{"formula": "clean RuAl(110) surface", "case": "ordered monolayer of the thiol C12H23F3S (R-SH → RS* + ½ H2, R = 12,12,12-trifluorododecyl), areal density 3.99 nm⁻², 1-molecule supercell", "xc": "rev-vdW-DF2", "remark": "r2SCAN+rVV10's magnetism here may be an artefact", "number of gauche bonds in the tails [per cell]": 0, "mean number of bonds to the surface [per molecule]": 2, "mean bond length from the molecule's S to the surface's Ru [Å]": 2.34}
{"formula": "Si(111), with one OH on each top Si atom", "case": "ordered monolayer of the aminosilane C22H49NSi (O-H* + R-SiMe2(NMe2) → O-SiMe2R* + HNMe2, R = octadecyl), 3.13 molecules per nm², 2 per cell", "xc": "rev-vdW-DF2", "number of gauche bonds in the tails [per cell]": 0, "mean number of bonds to the surface [per molecule]": 1, "mean bond length from the molecule's Si to the surface's O [Å]": 1.69}
{"formula": "bare Pt(111)", "case": "ordered monolayer of the thiol C6H5F9S (R-SH → RS* + ½ H2, R = 1H,1H,2H,2H-perfluorohexyl), 2.5 molecules per nm², 1 per cell", "xc": "rev-vdW-DF2", "number of gauche bonds in the tails [per cell]": 0, "mean number of bonds to the surface [per molecule]": 2, "mean bond length from the molecule's S to the surface's Pt [Å]": 2.31}
{"formula": "unmodified gold (111)", "case": "ordered monolayer of the phosphonic acid C18H39O3P (R-PO(OH)2 → RPO3* + H2, R = octadecyl), areal density 3.92 nm⁻², 2-molecule supercell", "xc": "rev-vdW-DF2", "remark": "without the herringbone reconstruction", "number of gauche bonds in the tails [per cell]": 0, "mean number of bonds to the surface [per molecule]": 3, "mean bond length from the molecule's O to the surface's Au [Å]": 2.14}